Simulation summary

formula  space group  method  lattice thermal conductivity along the a axis at 300 K from the Boltzmann transport equation with r2SCAN [W/(m K)]  lattice thermal conductivity along the b axis at 300 K (BTE, r2SCAN) [W/(m K)]  κ_L along c at 300 K (r2SCAN-BTE) [W/(m K)]  cutoff MFP giving half of the total lattice thermal conductivity at 300 K by the BTE with the r2SCAN meta-GGA [nm]  isotopically pure average lattice thermal conductivity at 300 K (r2SCAN, BTE) [W/(m K)]  proportion of heat-carrying phonon scattering due to four-phonon interactions in an r2SCAN BTE calculation at 300 K [%]
tetragonal BaCu2O2  I4_1/amd, #141  r2SCAN meta-GGA  3.21  3.21  2.28  11.2  2.92  14.7
orthorhombic Ba2YInSe5  Cmc2_1, #36  r²SCAN+rVV10  2.93  0.99  1.31  22.3  1.76  6.5
tetragonal palladium monosulfide  -  r2SCAN meta-GGA  24.29  24.29  18.49  149.5  24.67  12.4
trigonal InSiSe3  P-31m, #162  r²SCAN+rVV10  4.27  4.27  1.53  53.9  3.39  5.5